Computed values

Pt2In3 in P-3m1, Au substituting for In (11-fold site), 1 in 18; PBEsol; D(E) averaged from about 0.4 eV below to about 0.4 eV above EF: 0.257 states/eV per atom
tetragonal TiNbMoAl₅ in P4/mmm, neutral Al-on-Mo antisite defect (AlMo), 32-atom simulation cell; BEEF-vdW; D(E) averaged from about 0.4 eV below to about 0.4 eV above EF: 0.535 states/eV per atom
orthorhombic Co₂PtCu₅ in Cmmm, substitutional Mn impurity at the Co site (MnCo) (next to 2 Co and 10 Cu), 1 out of 8; PBEsol; D(E) averaged from about 0.4 eV below to about 0.4 eV above EF: 0.840 states/eV per atom; degree of spin polarisation around EF: -60.76 %; total magnetization of the cell: 15.72 μ_B; largest on-site spin moment: 3.566 μ_B
orthorhombic Ta₂Rh₅Ni in Pbam; SG4; D(E) averaged from about 0.4 eV below to about 0.4 eV above EF: 0.654 states/eV per atom
tetragonal VMn₂Zn in P4/mmm; WC (remark: doubtful); D(E) averaged from about 0.4 eV below to about 0.4 eV above EF: 0.629 states/eV per atom; degree of spin polarisation around EF: -21.19 %; largest on-site spin moment: 2.632 μ_B
CaPd6Sn6 in C2/m, Sb substituting for Sn (site 2 of 3), 1 in 12; mBEEF; D(E) averaged from about 0.4 eV below to about 0.4 eV above EF: 0.401 states/eV per atom
tetragonal Y₂IrNiB₂N₂ in P4̄m2, neutral B-on-Ni antisite defect (BNi), 32-atom simulation cell; PBEsol; D(E) averaged from about 0.4 eV below to about 0.4 eV above EF: 0.295 states/eV per atom
CaCuSn in Pnma, As substituting for Sn, 1 in 8; HSE12s; D(E) averaged from about 0.4 eV below to about 0.4 eV above EF: 0.346 states/eV per atom
monoclinic TaTi₂Si₃ in P2/m, neutral missing Si atom (VSi) (next to 4 Si, 4 Ta and 4 Ti), 36-atom simulation cell; HSE06; D(E) averaged from about 0.4 eV below to about 0.4 eV above EF: 0.422 states/eV per atom
tetragonal Hf₃Si₂ in P4/mbm, substitutional Sn impurity at the Si site (SnSi), 1 out of 12; r2SCAN; D(E) averaged from about 0.4 eV below to about 0.4 eV above EF: 0.618 states/eV per atom
TaNb3C2 in Pmn21; vdW-DF2; D(E) averaged from about 0.4 eV below to about 0.4 eV above EF: 0.401 states/eV per atom
monoclinic IrInO₄ in P2₁/c, substitutional N impurity at the O site (NO) (next to 2 In and 1 Ir), 1 out of 16; HSE06; D(E) averaged from about 0.4 eV below to about 0.4 eV above EF: 0.195 states/eV per atom
tetragonal Ba₂Ag₄Bi₃Sb in P4̄m2, neutral missing Ba atom (VBa), 30-atom simulation cell; PBEsol; D(E) averaged from about 0.4 eV below to about 0.4 eV above EF: 0.400 states/eV per atom
δ-Pd₂Al₃ in P3̄m1, substitutional Ge impurity at the Pd site (GePd), 5.56% Ge doping; MS1; D(E) averaged from about 0.4 eV below to about 0.4 eV above EF: 0.217 states/eV per atom
monoclinic TiHf₅NbC₇ in Cm, neutral Nb-on-Hf antisite defect (NbHf) (site 5 of 5), 42-atom simulation cell; r²SCAN+D3(BJ); D(E) averaged from about 0.4 eV below to about 0.4 eV above EF: 0.189 states/eV per atom
trigonal NbSi₂ in P3₁12, neutral missing Nb atom (VNb), 27-atom simulation cell; r²SCAN+rVV10; D(E) averaged from about 0.4 eV below to about 0.4 eV above EF: 0.307 states/eV per atom